DFT results

With PBEsol, we obtain for a neutral vacancy on the Ce sublattice (V<sub>Ce</sub>) in rock salt cerium nitride (periodic cell with 32 atoms) a highest spin magnetic moment among all atomic sites of 0.055 μB.
Calculations on a (010)-oriented PtSeTe surface (space group P2<sub>1</sub>/m) (9.8 Å thin film) with LDA+SOC yield a calculated energy band gap of 0.00 eV.
With HSE06, we obtain for the (100) surface of MgPd8 (space group I4/mmm) (8.3 Å film) a calculated energy band gap of 0.00 eV.
Calculations on Si substituting for Sb in Y8Sb3Te4S (space group R-3m) (1 in 6) with OFR2 (remark: doubtful: it includes the strain energy of another functional's geometry) yield an energy of substitution of 0.37 eV.
Calculations on In replacing Hf (In<sub>Hf</sub>) in orthorhombic perovskite strontium hafnate (space group Pnma) (1 in every 8 substituted) with PBEsol yield an energy of substitution of 8.00 eV.
With HSE06, we obtain for AgSnSiAs<sub>3</sub> (space group P1) (remark: doubtful: it includes the strain energy of another functional's geometry) an energy of mixing ΔE<sub>mix</sub> (reference states: AgSn<sub>2</sub>As<sub>3</sub> and AgSi<sub>2</sub>As<sub>3</sub>, both in space group Cc) of 2.587 meV per atom.
With LDA, we obtain for Sc replacing Pd (Sc<sub>Pd</sub>) in pyrite-type palladium pernitride (space group Pa-3) (1 in every 8 substituted) (remark: doubtful: it includes the strain energy of another functional's geometry) an energy of substitution of -3.94 eV.
Calculations on Heusler TiPd2Sn (space group Fm-3m) with PBEsol yield a volume of 16.2 A^3/atom.